crystal & space group & case & functional & remark & result \\
\hline
short-circuited TaC(111)/Hf$_{0.5}$Zr$_{0.5}$O$_{2}$(001)/TaC(111) capacitor with a polar Pca2_1 film and Ta-terminated electrodes & - & 8 cation planes thick, ordered alloy, rock-salt TaC strained to fit the film, abrupt single-domain model, polarization counted from cubic fluorite, at the interface that the polarization points away from & r2SCAN+rVV10 & not checked against measurements & interfacial O–Ta contact density (O in the film, Ta in the electrode) 22.7 per nm²; length of the shortest contact between oxygen in the film and tantalum in the electrode 2.12 Å; average O–Ta contact length (O in the film, Ta in the electrode) 2.23 Å; interfacial Zr–Ta contact density (Zr in the film, Ta in the electrode) 11.4 per nm²; length of the shortest contact between zirconium in the film and tantalum in the electrode 2.98 Å; average Zr–Ta contact length (Zr in the film, Ta in the electrode) 3.47 Å \\
clean Si-Co-Si trilayer-terminated CoSi$_{2}$(111) & - & C atom (bonded to H, 2 C and Co; one of 5 alike) of intact adsorbed CoCp(CO)2, surface coverage 0.91 nm⁻² & r2SCAN on r2SCAN+rVV10 geometries & partly dissociated, with a bond stretched by over 18% & net Bader charge of the carbon atom in the ground state -0.12 e; Bader charge of C with the core hole (hole charge included) -1.25 e; adsorbate Bader electron gain in the core-hole state (overstates charge transfer) 0.76; spread of initial-state C 1s binding-energy shifts over like sites (maximum minus minimum) 0.33 eV \\
amorphous indium-gallium oxide (1:1 In:Ga) & - & O atom (bonded to 1 In and 2 Ga; 3.26 Å from the defect) at interstitial H (charge +1; as a hydroxyl; nearest metals Ga at 2.4 Å, In at 2.6 Å, Ga at 2.9 Å, In at 3.0 Å and In at 3.2 Å) & r²SCAN & such values missed their lab check; a learned potential made the glass & NQCC C_Q for ¹⁷O 3.92 MHz; η (EFG) 0.61 \\
cubic Ge & Fd$\bar{3}$m, cubic & interstitial lithium atom at a 30° Shockley partial dislocation, Burgers vector 1/6⟨112⟩, line along ⟨110⟩, glide plane (111), core structure: glide set, with its core atoms paired along the line, one defect per 16.1 Å of line & HSE06 on r2SCAN geometries & the same calculation in r2SCAN missed its lab check in Si; an electronic state is unsure & binding energy to the dislocation in charge state +1 (positive = attractive) 0.34 eV \\
slab model of the tetragonal Hf$_{0.5}$Zr$_{0.5}$O$_{2}$ (110) surface (P42/nmc, free-standing, 6 cation layers) & - & 3.6 x 3.6 x 5.2 Å reference cell for hkl, interleaved Hf and Zr planes, top and bottom surfaces each with 1 H$_{2}$O adsorbed per 26 Å² cell & one-shot HSE06 on r2SCAN+rVV10 orbitals and geometries & not checked against measurements; it may have no barrier to the lower form; sensitive to the arrangement of H; only metastable & change in ionization potential relative to the bare film (from the bulk VBM, averaged over both surfaces) -0.97 eV \\
cubic Ag & Fm$\bar{3}$m, cubic & (111) intrinsic stacking fault, ε$_{xx}$ = ε$_{yy}$ = +2%, with x and y in the plane & PBEsol on r2SCAN geometries & not checked against measurements & fault energy per unit area 32.2 mJ/m² \\
an N dangling bond (backed by three Ga) near the interface of Al2SiO5 on GaN(0001) & - & 1.0 Å into the GaN from interface 2, the N face, (000-1), of GaN against Al2SiO5, total charge 0, reaction: N• + H2 → N-H + H & LC-ωPBE + transition-state theory with a kT/h prefactor & one path at one site in one model; not checked against measurements & log10 of the forward rate constant (s⁻¹) from the ZPE-corrected barrier at 125 °C 9.4; log10 of the forward rate constant (s⁻¹) from the ZPE-corrected barrier at 400 °C 11.1; base-10 logarithm of the reverse rate constant (s⁻¹) including zero-point energy at 125 °C 2.8; base-10 logarithm of the reverse rate constant (s⁻¹) including zero-point energy at 400 °C 7.1 \\
gas-phase dissociation MoO2Cl(OiPr) → MoO2(OiPr) + Cl & - & - & PBE0-D3(BJ)//ωB97X-D3(BJ) & not checked against measurements & bond dissociation energy (BDE) at 0 K 4.30 eV \\